First-principles data

| Compound | System | Theory | Remark | Switching barrier, polar → reversed form [meV per 5-atom cell] |
|---|---|---|---|---|
| α-In₂Se₃-type monolayer Al₂SeTe₂ (Se-Al-Te-Al-Te, bottom to top) | the polar form is the one with its fourfold metal below, uniform polarization reversal at fixed lattice | HSE06 on r2SCAN+rVV10 geometries | not checked against measurements; not at this method's own saddle | 153.92 |